Simulation summary

| crystal | theory | dTS(Ta-C), breaking bond [Å] | magnitude of the TS imaginary frequency with the slab atoms held fixed [1/cm] | net Bader charge of the adsorbate at the transition state [e] | ZPE correction to Ea,fwd [eV] |
|---|---|---|---|---|---|
| the reaction Ta(C2H5)(CH3)3Cl* → Ta(CH3)3Cl* + C2H5* on Al-terminated Al3Ta(110) | rev-vdW-DF2 | 2.98 | 90 | -1.98 | -0.01 |